Calculations on BaSO3 (P21/m) with r2SCAN shifted to the HSE06 gap yield a refractive index at long wavelengths of 1.74, an electronic permittivity of 3.04, a refractive index at 589 nm of 1.77, a birefringence at long wavelengths of 0.086, a birefringence at 589 nm of 0.089 and a Abbe number of 52.
With r2SCAN+rVV10 shifted to the HSE06 gap, we obtain for orthorhombic NaAg₂Cl₅ (sodium silver chloride) (Cmcm, no. 63) a refractive index at long wavelengths of 3.11, an electronic permittivity of 9.68, a birefringence at long wavelengths of 2.774, a birefringence at 589 nm of 1.995, an onset of direct absorption at 1 per μm of 1.44 eV and a calculated onset above band gap of 0.17 eV.
Calculations on triclinic Cl1 F3 Re1 (P-1, no. 2) with r2SCAN+rVV10 shifted to the HSE06 gap yield a refractive index at long wavelengths of 2.09, an electronic permittivity of 4.36, a refractive index at 589 nm of 2.22, a birefringence at long wavelengths of 0.489, a birefringence at 589 nm of 0.623 and an onset of direct absorption at 1 per μm of 2.56 eV.
With r2SCAN+rVV10 shifted to the HSE06 gap, we obtain for monoclinic At1 Cl4 Tl5 (C2/m, no. 12) a refractive index at long wavelengths of 2.26, an electronic permittivity of 5.11, a refractive index at 589 nm of 2.41, a birefringence at long wavelengths of 0.009, a birefringence at 589 nm of 0.013 and a Abbe number of 9.5.
With r2SCAN shifted to the HSE06 gap, we obtain for triclinic H2 Mn1 Np1 O6 (P-1, no. 2) a refractive index at long wavelengths of 2.32, an electronic permittivity of 5.40, a refractive index at 589 nm of 2.58, a birefringence at long wavelengths of 0.593, a birefringence at 589 nm of 0.936 and an onset of direct absorption at 1 per μm of 2.22 eV.
Calculations on In2GaF5 (P4/mmm) with r2SCAN shifted to the HSE06 gap yield a refractive index at long wavelengths of 1.78, an electronic permittivity of 3.18, a refractive index at 589 nm of 1.85, a birefringence at long wavelengths of 0.028, a birefringence at 589 nm of 0.034 and a Abbe number of 16.
With r2SCAN shifted to the HSE06 gap, we obtain for cubic Ca₃Fe₄P₄ (calcium iron phosphide) (I-43m, no. 217) a refractive index at long wavelengths of 4.41, an electronic permittivity of 19.5, a refractive index at 589 nm of 3.29, an onset of direct absorption at 1 per μm of 1.15 eV, a calculated onset above band gap of 0.10 eV and an onset of direct absorption at 10 per μm of 1.19 eV.
With r2SCAN shifted to the HSE06 gap, we obtain for hexagonal Al1 I3 O9 (P6₃, no. 173) a refractive index at long wavelengths of 1.99, an electronic permittivity of 3.95, a refractive index at 589 nm of 2.04, a birefringence at long wavelengths of 0.135, a birefringence at 589 nm of 0.149 and a Abbe number of 28.
With r2SCAN+rVV10 shifted to the HSE06 gap, we obtain for tetragonal Br5 Cs2 Nb1 S1 (I4mm, no. 107) a refractive index at long wavelengths of 2.07, an electronic permittivity of 4.28, a refractive index at 589 nm of 2.21, a birefringence at long wavelengths of 0.090, a birefringence at 589 nm of 0.094 and an onset of direct absorption at 1 per μm of 2.77 eV.
Calculations on monoclinic Tl₄VCl₇ (thallium vanadium chloride) (C2/m, no. 12) with r2SCAN+U+rVV10 shifted to the HSE06 gap yield a refractive index at long wavelengths of 2.04, an electronic permittivity of 4.16, a refractive index at 589 nm of 2.15, a birefringence at long wavelengths of 0.100, a birefringence at 589 nm of 0.181 and an onset of direct absorption at 1 per μm of 2.30 eV.
Calculations on monoclinic K₂B₁₂F₁₂·2H₂O (P2₁/c, no. 14) with r2SCAN shifted to the HSE06 gap yield a refractive index at long wavelengths of 1.56, an electronic permittivity of 2.42, a refractive index at 589 nm of 1.57, a birefringence at long wavelengths of 0.006, a birefringence at 589 nm of 0.006 and a Abbe number of 55.
With r2SCAN+rVV10 shifted to the HSE06 gap, we obtain for triclinic C₅H₁₈CeClO₁₀ (P-1, no. 2) a refractive index at long wavelengths of 1.53, an electronic permittivity of 2.34, a refractive index at 589 nm of 1.54, a birefringence at long wavelengths of 0.058, a birefringence at 589 nm of 0.061 and a Abbe number of 87.
With r2SCAN+rVV10 shifted to the HSE06 gap, we obtain for BaAg2ZrS4 (I222) a refractive index at long wavelengths of 2.55, an electronic permittivity of 6.49, a refractive index at 589 nm of 2.83, a birefringence at long wavelengths of 0.064, a birefringence at 589 nm of 0.151 and an onset of direct absorption at 1 per μm of 1.91 eV.
With r2SCAN shifted to the HSE06 gap, we obtain for cubic Ca1 Cu3 Ga2 O12 Ru2 (Pn-3, no. 201) a refractive index at long wavelengths of 2.91, an electronic permittivity of 8.47, a refractive index at 589 nm of 4.30, an onset of direct absorption at 1 per μm of 1.84 eV, a calculated onset above band gap of 0.01 eV and an onset of direct absorption at 10 per μm of 1.99 eV.
Calculations on monoclinic PbThF₆ (lead thorium fluoride) (P2/c, no. 13) with r2SCAN shifted to the HSE06 gap with spin–orbit coupling yield a refractive index at long wavelengths of 1.68, an electronic permittivity of 2.81, a refractive index at 589 nm of 1.70, a birefringence at long wavelengths of 0.025, a birefringence at 589 nm of 0.027 and a Abbe number of 51.
With r2SCAN+U shifted to the HSE06 gap, we obtain for tetragonal BaMg₃₀MnO₃₂ (barium magnesium manganese oxide) (P4/mmm, no. 123) a refractive index at long wavelengths of 1.73, an electronic permittivity of 2.99, a refractive index at 589 nm of 1.75, a birefringence at long wavelengths of 0.001, a birefringence at 589 nm of 0.001 and a Abbe number of 58.